At the AM05 level, WAu5 in P2/m shows a N(E) within ~0.4 eV of EF of 0.843 states/eV per atom.
According to r²SCAN, Ti2BiSbAs2 in Cm has a N(E) within ~0.4 eV of EF of 0.331 states/eV per atom, a Γ-point frequency of the computational cell's topmost phonon branch of 299.5 cm^-1 and a ΔH_mix relative to Ti2BiSb3 (Fmm2) and Ti2BiAs3 (Fmm2) of 9.174 meV per atom.